Within r²SCAN, orthorhombic Ca3Cu4Zn4 [Immm, #71] is found to have an energy width ΔE of the hyperbolic window of 0.00 eV and a mean ε2 over 800–2500 nm (interband only, no Drude term) of 37.
Within r²SCAN, tetragonal PtAuZn2 [P4/mmm, #123] is found to have an energy width ΔE of the hyperbolic window of 0.00 eV and a mean ε2 over 800–2500 nm (interband only, no Drude term) of 34.
rhombohedral Y2MnRu3 [R-3m, #166] was studied in r²SCAN, where its energy width ΔE of the hyperbolic window equals 0.00 eV and its mean ε2 over 800–2500 nm (interband only, no Drude term) equals 55.
Within r²SCAN, hexagonal Mg2Cu3Zn [P63/mmc, #194] is found to have an energy width ΔE of the hyperbolic window of 0.00 eV and a mean ε2 over 800–2500 nm (interband only, no Drude term) of 57.
Within r²SCAN, orthorhombic Ba6ZnIn5 [Cmmm, #65] is found to have an energy width ΔE of the hyperbolic window of 0.00 eV and a mean ε2 over 800–2500 nm (interband only, no Drude term) of 25.
Pd2CuZn6 [P6/mmm] was studied in r²SCAN, where its energy width ΔE of the hyperbolic window equals 0.00 eV and its mean ε2 over 800–2500 nm (interband only, no Drude term) equals 24.
tetragonal Y2ScAg3 [P4/mmm, #123] was studied in r²SCAN, where its energy width ΔE of the hyperbolic window equals 0.00 eV and its mean ε2 over 800–2500 nm (interband only, no Drude term) equals 28.
Within r²SCAN, Sc5Ni2Ge [I4/mcm] is found to have an energy width ΔE of the hyperbolic window of 0.00 eV and a mean ε2 over 800–2500 nm (interband only, no Drude term) of 37.
Within r²SCAN, tetragonal HfPdGa2 [P4/mmm, #123] is found to have an energy width ΔE of the hyperbolic window of 0.00 eV and a mean ε2 over 800–2500 nm (interband only, no Drude term) of 29.
Ba2Pd4GaAs3 [P-4m2] was studied in r²SCAN, where its energy width ΔE of the hyperbolic window equals 0.00 eV and its mean ε2 over 800–2500 nm (interband only, no Drude term) equals 31.
monoclinic Au4GaBi [C2/m, #12] was studied in r²SCAN, where its energy width ΔE of the hyperbolic window equals 0.00 eV and its mean ε2 over 800–2500 nm (interband only, no Drude term) equals 59.
monoclinic Sr2AuSi [P21/m, #11] was studied in r²SCAN, where its energy width ΔE of the hyperbolic window equals 0.00 eV and its mean ε2 over 800–2500 nm (interband only, no Drude term) equals 15.
tetragonal La2Pt4InGe3 [P-4m2, #115] was studied in r²SCAN, where its energy width ΔE of the hyperbolic window equals 0.00 eV and its mean ε2 over 800–2500 nm (interband only, no Drude term) equals 33.
Within r2SCAN+rVV10, LaBi3 [I4/mmm] is found to have an energy width ΔE of the hyperbolic window of 0.00 eV and a mean ε2 over 800–2500 nm (interband only, no Drude term) of 43.
Y2MgIr3Si4 [P-4m2] was studied in r²SCAN, where its energy width ΔE of the hyperbolic window equals 0.00 eV and its mean ε2 over 800–2500 nm (interband only, no Drude term) equals 38.
monoclinic Sr3PdZn [P21/m, #11] was studied in r²SCAN, where its energy width ΔE of the hyperbolic window equals 0.00 eV and its mean ε2 over 800–2500 nm (interband only, no Drude term) equals 23.